Formula, Space group, Method, Volume per atom [Å³ per atom]
chalcopyrite CdSnP2, I-42d, PBE, 26.2